Simulation summary

Calculations on the reaction Ru(chd)(CO)3 → RuC9H8O3(NH2)* (in which the surface's Si-N bond parts, with what it took from the surface in brackets; Ru(chd)(CO)3 = tricarbonyl(1,3-cyclohexadiene)ruthenium) at a full inhibitor layer of acetylacetone (enol) (bound by Hacac + NH2* → C5H7O2* + NH3; 3.4 per nm²), less one molecule per cell, on a-Si₃N₄ slab terminated by NH₂ (4.3 nm⁻²) and NH (4.3 nm⁻²) (1.16 nm² supercell, gas pressure 10 Pa) with transition-state theory on rev-vdW-DF2//r2SCAN+rVV10 (remark: not checked against measurements; a lower path may exist; its edge-sharing tetrahedra may be unusually reactive; one patch of a glass that a learned potential made; the product can fall back, so it assumes a further step that takes 1 s; the slab has a lower form; with estimated vibrations) yield a log10 of the net rate per site in s⁻¹ at 150 °C, ignoring competing reactions of -22.1, a log10 of the net rate per site in s⁻¹ at 250 °C, ignoring competing reactions of -20.9 and a log10 of the net rate per site in s⁻¹ at 350 °C, ignoring competing reactions of -20.1. With transition-state theory on optB88-vdW//r2SCAN+rVV10, we obtain for the reaction O-H* + MoCl5 → O-MoCl4* + HCl at a full inhibitor layer of trichloro(propyl)silane (bound by Si(nPr)Cl3 + H* → SiC3H7Cl2* + HCl; 2.7 per nm²), less one molecule per cell, on amorphous Al₂O₃ with 7.2 OH/nm² (1.11 nm² supercell, gas pressure 10 Pa) (remark: not checked against measurements; one patch of a glass that a learned potential made; the slab has a lower form; with estimated vibrations) a log10 of the net rate per site in s⁻¹ at 250 °C, ignoring competing reactions of 2.1, a log10 of the net rate per site in s⁻¹ at 400 °C, ignoring competing reactions of 1.4 and a log10 of the net rate per site in s⁻¹ at 550 °C, ignoring competing reactions of 1.0. Calculations on the reaction [CH3S]* + MoCl5 → Cl* + [CH3S]MoCl4* at a full inhibitor layer of methanethiol (bound by MeSH → CH3S* + ½ H2; 6.2 per nm²), less one molecule per cell, on bare TiN(100) (1.78 nm² cell, gas at 10 Pa) with transition-state theory on optB88-vdW//r2SCAN+rVV10 (remark: not checked against measurements; from a constrained structure, not a true saddle; in the adsorbed product the ligand only bridges to the surface; its electronic state is in doubt; the adsorbed precursor is ionized, so this holds only at about one per cell; the product can fall back, so it assumes a further step that takes 1 s; the top may be a constrained point on the way into the layer; with estimated vibrations) yield a log10 of the net rate per site in s⁻¹ at 250 °C, ignoring competing reactions of 3.8, a log10 of the net rate per site in s⁻¹ at 400 °C, ignoring competing reactions of -0.2 and a log10 of the net rate per site in s⁻¹ at 550 °C, ignoring competing reactions of -2.8. With transition-state theory on optB88-vdW//r2SCAN+rVV10, we obtain for the reaction O-[C3H9Si]* + Hf(MeCp)2Me(OMe) → O-Hf(MeCp)2(OMe)* + [C3H9Si]Me (Hf(MeCp)2Me(OMe) = methoxo(methyl)bis(methylcyclopentadienyl)hafnium) at a full inhibitor layer of (dimethylamino)trimethylsilane (bound by SiMe3(NMe2) + H* → SiC3H9* + C2H7N; 2.8 per nm²) on amorphous SiO₂ with 4.1 OH/nm² (1.45 nm² supercell, gas pressure 10 Pa) (remark: not checked against measurements; from a constrained structure, not a true saddle; one patch of a glass that a learned potential made; the final products' energy is unknown; the slab has a lower form; with estimated vibrations) a log10 of the net rate per site in s⁻¹ at 150 °C, ignoring competing reactions of -38.2, a log10 of the net rate per site in s⁻¹ at 250 °C, ignoring competing reactions of -31.6 and a log10 of the net rate per site in s⁻¹ at 350 °C, ignoring competing reactions of -27.2. With transition-state theory on rev-vdW-DF2//r2SCAN+rVV10, we obtain for the reaction Ru(tmm)(CO)3 → Ru(tmm)(CO)3* (between the inhibitors; Ru(tmm)(CO)3 = tricarbonyl(trimethylenemethane)ruthenium) at a full inhibitor layer of ethanol (bound by EtOH → C2H5O* + ½ H2; 5.9 per nm²), less one molecule per cell, on bare (110) face of molybdenum (1.54 nm² supercell, gas pressure 10 Pa) (remark: not checked against measurements; a lower path may exist; from a constrained structure, not a true saddle; the inhibitors move aside, over an unknown barrier; the reference layer relaxed to a lower form; the top may be a constrained point on the way into the layer; with estimated vibrations) a log10 of the net rate per site in s⁻¹ at 150 °C, ignoring competing reactions of -14.8, a log10 of the net rate per site in s⁻¹ at 250 °C, ignoring competing reactions of -12.4 and a log10 of the net rate per site in s⁻¹ at 350 °C, ignoring competing reactions of -10.7. With transition-state theory on optB88-vdW//r2SCAN+rVV10, we obtain for the reaction [C4H10O3P]H* + Hf(NMe2)4 → [C4H10O3P]Hf(NMe2)3* + HNMe2 (Hf(NMe2)4 = tetrakis(dimethylamido)hafnium) at a full inhibitor layer of butylphosphonic acid (bound by BuPO3H2 + OH* → PC4H10O3* + H2O; 3.4 per nm²), less one molecule per cell, on amorphous TiO₂ with 4.1 OH/nm² (1.46 nm² supercell, gas pressure 10 Pa) (remark: not checked against measurements; an upper limit; one patch of a glass that a learned potential made; the reference layer relaxed to a lower form; with estimated vibrations) a log10 of the net rate per site in s⁻¹ at 150 °C, ignoring competing reactions of 4.1, a log10 of the net rate per site in s⁻¹ at 250 °C, ignoring competing reactions of 4.1 and a log10 of the net rate per site in s⁻¹ at 350 °C, ignoring competing reactions of 4.0. Calculations on the reaction Hf(NMe2)4 → C8H23HfN4* + H* (by C-H scission; Hf(NMe2)4 = tetrakis(dimethylamido)hafnium) at a full inhibitor layer of methoxytrimethylsilane (bound by SiMe3(OMe) → SiC4H11O* + ½ H2; 2.5 per nm²), less one molecule per cell, on bare (0001) face of ruthenium (1.57 nm² supercell, gas pressure 10 Pa) with transition-state theory on optB88-vdW//r2SCAN+rVV10 (remark: not checked against measurements; a higher saddle may lie on the way; an unconfirmed saddle; assumes that the H is carried off; no path to this product was searched; the inhibitors move aside, over an unknown barrier; with estimated vibrations) yield a log10 of the net rate per site in s⁻¹ at 150 °C, ignoring competing reactions of 3.0, a log10 of the net rate per site in s⁻¹ at 250 °C, ignoring competing reactions of 1.2 and a log10 of the net rate per site in s⁻¹ at 350 °C, ignoring competing reactions of -0.1. With transition-state theory on optB88-vdW//r2SCAN+rVV10, we obtain for the reaction Mo(C6H6)2 → Mo(C6H6)* + C6H6* at a full inhibitor layer of acetic acid (bound by AcOH → C2H3O2* + ½ H2; 7.4 per nm²), less one molecule per cell, on bare W(110) (1.48 nm² cell, gas at 10 Pa) (remark: not checked against measurements; a lower path may exist; a structure isn't fully relaxed; a surface atom is drawn up, over an unknown barrier; from a constrained structure, not a true saddle; the final products' energy is unknown; the inhibitors move aside, over an unknown barrier; with estimated vibrations) a log10 of the net rate per site in s⁻¹ at 150 °C, ignoring competing reactions of -93.5, a log10 of the net rate per site in s⁻¹ at 250 °C, ignoring competing reactions of -76.0 and a log10 of the net rate per site in s⁻¹ at 350 °C, ignoring competing reactions of -64.0. With transition-state theory on optB88-vdW//r2SCAN+rVV10, we obtain for the reaction [C4H10O3P]H* + HfCp(NMe2)3 → [C4H10O3P]Hf(C5H5)(NMe2)2* + HNMe2 (HfCp(NMe2)3 = (cyclopentadienyl)tris(dimethylamido)hafnium) at a full inhibitor layer of butylphosphonic acid (bound by BuPO3H2 + OH* → PC4H10O3* + H2O; 3.3 per nm²) on amorphous HfO₂ with 6.7 OH/nm² (1.19 nm² supercell, gas pressure 10 Pa) (remark: not checked against measurements; from a constrained structure, not a true saddle; one patch of a glass that a learned potential made; the top may be a constrained point on the way into the layer; with estimated vibrations) a log10 of the net rate per site in s⁻¹ at 150 °C, ignoring competing reactions of 3.1, a log10 of the net rate per site in s⁻¹ at 250 °C, ignoring competing reactions of 1.2 and a log10 of the net rate per site in s⁻¹ at 350 °C, ignoring competing reactions of -0.2. With transition-state theory on optB88-vdW//r2SCAN+rVV10, we obtain for the reaction O-[C3H9Si]* + HfCl4 → O-HfCl3* + [C3H9Si]Cl at a full inhibitor layer of (dimethylamino)trimethylsilane (bound by SiMe3(NMe2) + H* → SiC3H9* + C2H7N; 2.5 per nm²) on disordered RuO2 layer on Ru(0001), with 3.8 OH per nm² (a model of ruthenium's native oxide) (1.57 nm² cell, gas at 10 Pa) (remark: not checked against measurements; its electronic state is in doubt; one patch of a glass that a learned potential made; with estimated vibrations) a log10 of the net rate per site in s⁻¹ at 150 °C, ignoring competing reactions of -27.4, a log10 of the net rate per site in s⁻¹ at 250 °C, ignoring competing reactions of -22.5 and a log10 of the net rate per site in s⁻¹ at 350 °C, ignoring competing reactions of -19.2. With transition-state theory on rev-vdW-DF2//r2SCAN+rVV10, we obtain for the reaction [C6H6N]* + HfCl4 → Cl* + [C6H6N]HfCl3 at a full inhibitor layer of aniline (bound by aniline + OH* → C6H6N* + H2O; 4.2 per nm²) on Cu₂O(100) with a bridging OH density of 5.6 nm⁻², as a model of the native oxide on Cu (1.43 nm² supercell, gas pressure 10 Pa) (remark: not checked against measurements; from a constrained structure, not a true saddle; in the adsorbed product the ligand only bridges to the surface; with estimated vibrations) a log10 of the net rate per site in s⁻¹ at 150 °C, ignoring competing reactions of -16.3, a log10 of the net rate per site in s⁻¹ at 250 °C, ignoring competing reactions of -13.2 and a log10 of the net rate per site in s⁻¹ at 350 °C, ignoring competing reactions of -11.1. With transition-state theory on optB88-vdW//r2SCAN+rVV10, we obtain for the reaction Ru(tmm)(CO)3 → Ru(tmm)(CO)2* + CO (Ru(tmm)(CO)3 = tricarbonyl(trimethylenemethane)ruthenium) at a full inhibitor layer of aniline (bound by aniline + OH* → C6H6N* + H2O; 2.3 per nm²), less one molecule per cell, on hydroxylated monoclinic ZrO2(-111), with 4.5 bridging OH per nm² (1.33 nm² cell, gas at 10 Pa) (remark: not checked against measurements; an unconfirmed saddle; with estimated vibrations) a log10 of the net rate per site in s⁻¹ at 150 °C, ignoring competing reactions of -8.9, a log10 of the net rate per site in s⁻¹ at 250 °C, ignoring competing reactions of -7.0 and a log10 of the net rate per site in s⁻¹ at 350 °C, ignoring competing reactions of -5.8. With transition-state theory on optB88-vdW//r2SCAN+rVV10, we obtain for the reaction Cl* + SiHCl3 → H* + SiCl4 on Si₀.₅Ge₀.₅(100)-(2×1) slab with one Cl adsorbed on each atom of the surface dimers (1.22 nm² supercell, gas pressure 10 Pa) (remark: r2SCAN+rVV10 missed its lab check on sticking probabilities; one random arrangement of the alloy) a log10 of the net rate per site in s⁻¹ at 150 °C, ignoring competing reactions of -16.3, a log10 of the net rate per site in s⁻¹ at 250 °C, ignoring competing reactions of -13.3, a log10 of the net rate per site in s⁻¹ at 350 °C, ignoring competing reactions of -11.2 and a log10 of the net rate per site in s⁻¹ at 450 °C, ignoring competing reactions of -9.6. Calculations on the reaction [C5H7O2]* + Hf(NMe2)4 → NMe2* + [C5H7O2]Hf(NMe2)3* (Hf(NMe2)4 = tetrakis(dimethylamido)hafnium) at a full inhibitor layer of acetylacetone (enol) (bound by Hacac + OH* → C5H7O2* + H2O; 2.8 per nm²) on OH-terminated wz-CoO(0001), 5.7 bridge-bonded OH per nm², a model for cobalt's native oxide (1.40 nm² supercell, gas pressure 10 Pa) with transition-state theory on rev-vdW-DF2//r2SCAN+rVV10 (remark: not checked against measurements; a higher saddle may lie on the way; a surface atom is drawn up, over an unknown barrier; an unconfirmed saddle; other bonds change too; this method nearly closes the oxide's gap; with estimated vibrations) yield a log10 of the net rate per site in s⁻¹ at 150 °C, ignoring competing reactions of -39.2, a log10 of the net rate per site in s⁻¹ at 250 °C, ignoring competing reactions of -32.8 and a log10 of the net rate per site in s⁻¹ at 350 °C, ignoring competing reactions of -28.4. With transition-state theory on optB88-vdW//r2SCAN+rVV10, we obtain for the reaction [C6H6N]* + HfCl4 → Cl* + [C6H6N]HfCl3 at a full inhibitor layer of aniline (bound by aniline + OH* → C6H6N* + H2O; 4.3 per nm²) on amorphous InGaZnO₄ with 6.9 OH/nm² (1.16 nm² supercell, gas pressure 10 Pa) (remark: not checked against measurements; one patch of a glass that a learned potential made; the slab has a lower form; with estimated vibrations) a log10 of the net rate per site in s⁻¹ at 150 °C, ignoring competing reactions of -7.7, a log10 of the net rate per site in s⁻¹ at 250 °C, ignoring competing reactions of -6.4 and a log10 of the net rate per site in s⁻¹ at 350 °C, ignoring competing reactions of -5.6. Calculations on the reaction SiPh(OMe)3 → SiPh(OMe)2* + OMe* (SiPh(OMe)3 = trimethoxy(phenyl)silane) on bare (111) face of copper (1.48 nm² supercell, gas pressure 10 Pa) with transition-state theory on rev-vdW-DF2//r2SCAN+rVV10 (remark: this method missed its lab check on sticking probabilities; the product can fall back, so it assumes a further step that takes 1 s) yield a log10 of the net rate per site in s⁻¹ at 150 °C, ignoring competing reactions of -14.3, a log10 of the net rate per site in s⁻¹ at 250 °C, ignoring competing reactions of -14.6, a log10 of the net rate per site in s⁻¹ at 350 °C, ignoring competing reactions of -14.7 and a log10 of the net rate per site in s⁻¹ at 450 °C, ignoring competing reactions of -14.7. With transition-state theory on optB88-vdW//r2SCAN+rVV10, we obtain for the reaction Si-H* + BuPO3H2 → Si-O2P(OH)Bu* + H2 (BuPO3H2 = butylphosphonic acid) on dimerized Si(100)-(2×1) surface saturated with one H atom per dimer atom (1.18 nm² supercell, gas pressure 10 Pa) (remark: r2SCAN+rVV10 missed its lab check on sticking probabilities) a log10 of the net rate per site in s⁻¹ at 150 °C, ignoring competing reactions of -2.6, a log10 of the net rate per site in s⁻¹ at 250 °C, ignoring competing reactions of -2.7, a log10 of the net rate per site in s⁻¹ at 350 °C, ignoring competing reactions of -2.7 and a log10 of the net rate per site in s⁻¹ at 450 °C, ignoring competing reactions of -2.7. Calculations on the reaction Ru(dmbd)(CO)3 → Ru(dmbd)(CO)2* + CO (Ru(dmbd)(CO)3 = tricarbonyl(2,3-dimethylbutadiene)ruthenium) on amorphous Ta2O5 with 4.7 OH per nm² (1.27 nm² cell, gas at 10 Pa) with transition-state theory on optB88-vdW//r2SCAN+rVV10 (remark: r2SCAN+rVV10 missed its lab check on sticking probabilities; one patch of a glass that a learned potential made; other bonds change too; the slab has a lower form) yield a log10 of the net rate per site in s⁻¹ at 150 °C, ignoring competing reactions of -6.5, a log10 of the net rate per site in s⁻¹ at 250 °C, ignoring competing reactions of -5.0, a log10 of the net rate per site in s⁻¹ at 350 °C, ignoring competing reactions of -4.4 and a log10 of the net rate per site in s⁻¹ at 450 °C, ignoring competing reactions of -3.8. With transition-state theory on rev-vdW-DF2//r2SCAN+rVV10, we obtain for the reaction MoO2Cl2 → MoO2Cl* + Cl* at a full inhibitor layer of pyridine (bound by pyridine → C5H4N* + H*; 3.8 per nm²), less one molecule per cell, on clean C54-TiSi₂(001) surface (1.57 nm² supercell, gas pressure 10 Pa) (remark: not checked against measurements; from a constrained structure, not a true saddle; other bonds change too; the slab has a lower form; with estimated vibrations) a log10 of the net rate per site in s⁻¹ at 250 °C, ignoring competing reactions of 4.2, a log10 of the net rate per site in s⁻¹ at 400 °C, ignoring competing reactions of 4.2 and a log10 of the net rate per site in s⁻¹ at 550 °C, ignoring competing reactions of 4.1.